Calculated properties

Crystal, System, Method, Remark, Nuclear quadrupole coupling constant C_Q of ¹⁷O [MHz]
amorphous phase of InGaZnO4 (270 K/ps quench), "O atom (bonded to 3 In and 1 Zn; 3.87 Å from the defect) at interstitial H (charge -1; as a hydroxyl; nearest metals Zn at 2.2 Å, Zn at 2.3 Å, In at 2.5 Å, In at 2.6 Å and In at 2.7 Å)", LAK on r²SCAN geometries, "such values missed their lab check; a learned potential made the glass; metals trap two of the electrons, and in HSE06 such forms are almost never as stable as charge +1; includes a lasting rearrangement of the glass", 1.78